According to r²SCAN, the (211) face of Ho2Pd2In in P4/mbm, tetragonal has an E_vac − EF of 3.60 eV. At the optB86b-vdW level, Ge3Te4 in R-3m, rhombohedral shows a magnetization M of 0.00 μ_B/atom. According to r²SCAN+rVV10, the (101) surface of NbTe3 in P21/m has an E_vac − EF of 4.53 eV. According to r²SCAN, BaBiO(BO3) in Pna2_1, orthorhombic has a modulus of rigidity of 30 GPa and a Young's modulus E of 76 GPa.